Simulation summary

formula & symmetry & functional & result \\
\hline
SrGa₂Bi & P2₁/m & r2SCAN+rVV10 & real part ε_1 of the complex permittivity for 633 nm light 0.08; imaginary permittivity ε″ at 633 nm 22 \\
TiIr₇ & Fm-3m & r2SCAN & shear modulus 225 GPa; Young's modulus of elasticity 555 GPa; Poisson's coefficient ν 0.23; density ρ 20.3 g cm⁻³; bulk modulus of elasticity 348 GPa; universal anisotropy index A^U 0.29 \\
ScHf3Zr3N8 & R-3m & r2SCAN & volume-normalised absorption cross-section of a small spherical particle in water over 400–700 nm 14 μm²/μm³; volume-normalised absorption cross-section of a small spherical particle in water over 700–1350 nm 27 μm²/μm³ \\
Y₆PtTe₃S₂ & C2/m & r2SCAN+rVV10 & volume-normalised absorption cross-section of a small spherical particle in water over 400–700 nm 16 μm²/μm³; volume-normalised absorption cross-section of a small spherical particle in water over 700–1350 nm 12 μm²/μm³ \\